Calculations on BN in Fmm2, no. 42 with DFT (LDA) yield a hole effective mass (harmonic mean over directions) of 0.893 m_e.
Calculations on Au₂Nb in P6/mmm, no. 191 (+2% (0001) biaxial strain) with rMS-RPBEl (remark: doubtful) yield a mean magnitude of the group velocity on the Fermi surface of 5.757 10⁵ m/s.